Simulation summary

Formula & Symmetry & Theory & Result \\
\hline
PuBiRb$_{2}$Te$_{4}$ & P2/m & r²SCAN+rVV10 & mean atoms-in-molecules (AIM) basin volume for Rb 30.1 Å3; mean atoms-in-molecules (AIM) basin volume for Bi 27.0 Å3; mean atoms-in-molecules (AIM) basin volume for Pu 23.7 Å3; mean atoms-in-molecules (AIM) basin volume for Te 49.3 Å3 \\
Ba2RhO4 & I41/acd & r2SCAN & mean atoms-in-molecules (AIM) basin volume for Ba 22.6 Å3; mean atoms-in-molecules (AIM) basin volume for Rh 10.7 Å3; mean atoms-in-molecules (AIM) basin volume for O 12.8 Å3 \\
Sc2AuZn & P4/mmm & r2SCAN & mean atoms-in-molecules (AIM) basin volume for Sc 11.6 Å3; mean atoms-in-molecules (AIM) basin volume for Au 29.7 Å3; mean atoms-in-molecules (AIM) basin volume for Zn 22.7 Å3 \\
SrCa4Al5Sn & P-6m2 & r2SCAN & mean atoms-in-molecules (AIM) basin volume for Sr 20.9 Å3; mean atoms-in-molecules (AIM) basin volume for Ca 16.6 Å3; mean atoms-in-molecules (AIM) basin volume for Al 28.2 Å3; mean atoms-in-molecules (AIM) basin volume for Sn 59.2 Å3 \\
Pt$_{8}$Rh$_{3}$Ni$_{2}$ & P$\bar{1}$ & r2SCAN & mean atoms-in-molecules (AIM) basin volume for Ni 10.2 Å3; mean atoms-in-molecules (AIM) basin volume for Rh 13.7 Å3; mean atoms-in-molecules (AIM) basin volume for Pt 15.7 Å3 \\
CdZn2S3 & Cc & r2SCAN & mean atoms-in-molecules (AIM) basin volume for Cd 19.9 Å3; mean atoms-in-molecules (AIM) basin volume for Zn 13.3 Å3; mean atoms-in-molecules (AIM) basin volume for S 27.1 Å3 \\
Ca2YMoO6 & C2/m & r²SCAN+U & mean atoms-in-molecules (AIM) basin volume for Ca 12.4 Å3; mean atoms-in-molecules (AIM) basin volume for Y 12.0 Å3; mean atoms-in-molecules (AIM) basin volume for Mo 9.2 Å3; mean atoms-in-molecules (AIM) basin volume for O 14.2 Å3 \\
ZnRu$_{2}$Nb & P4/mmm & r2SCAN & mean atoms-in-molecules (AIM) basin volume for Nb 12.4 Å3; mean atoms-in-molecules (AIM) basin volume for Ru 17.1 Å3; mean atoms-in-molecules (AIM) basin volume for Zn 11.3 Å3 \\
Bi5Se5S2 & C2/m & r²SCAN+rVV10 & mean atoms-in-molecules (AIM) basin volume for Bi 24.5 Å3; mean atoms-in-molecules (AIM) basin volume for Se 31.2 Å3; mean atoms-in-molecules (AIM) basin volume for S 28.5 Å3 \\
Ga$_{4}$Ce$_{3}$Cl & I4/mcm & r2SCAN & mean atoms-in-molecules (AIM) basin volume for Ce 22.5 Å3; mean atoms-in-molecules (AIM) basin volume for Ga 23.5 Å3; mean atoms-in-molecules (AIM) basin volume for Cl 22.6 Å3 \\
CaZn17Al & R3m & r2SCAN & mean atoms-in-molecules (AIM) basin volume for Ca 13.4 Å3; mean atoms-in-molecules (AIM) basin volume for Zn 15.6 Å3; mean atoms-in-molecules (AIM) basin volume for Al 17.6 Å3 \\
KNpCl6 & R-3 & r²SCAN+rVV10 & mean atoms-in-molecules (AIM) basin volume for K 23.4 Å3; mean atoms-in-molecules (AIM) basin volume for Np 16.8 Å3; mean atoms-in-molecules (AIM) basin volume for Cl 30.9 Å3 \\